Calculated properties

DFT (r2SCAN) gives a (001) slab of β-MoMgO4 (terminated by O (out of MgO) over Mo and, on the other side, terminated by 2 O over Mg (out of MgO) and 2 O) a mean surface excess energy per unit area of 0.48 J/m², an energy of occupied surface states above the valence band maximum of 0.42 eV and an average of the principal surface stresses (mean of both faces, tension positive) of 0.9 N/m.
DFT (r2SCAN) predicts that the (010) surface of Co5Ga3 (space group Cmmm) (ending in Co2Ga2 over Co3Ga and, on the other side, ending in Co3Ga over Co2Ga2) has a mean surface excess energy per unit area of 1.82 J/m² and an average of the principal surface stresses (mean of both faces, tension positive) of 2.7 N/m.
DFT (r2SCAN) gives a (10-11) slab of SnGa5Ba5 (space group P-6m2) (terminated by BaGa over 2 Ba and, on the other side, terminated by BaGa over Ba) a mean surface excess energy per unit area of 0.58 J/m² and an average of the principal surface stresses (mean of both faces, tension positive) of 0.5 N/m.
DFT (r2SCAN) predicts that the (001) surface of Bi3RhO7 (space group C2221) (ending in 2 O over BiRh and, on the other side, ending in Bi2O3 over 2 O) has a mean surface excess energy per unit area of 0.65 J/m² and an average of the principal surface stresses (mean of both faces, tension positive) of 0.7 N/m.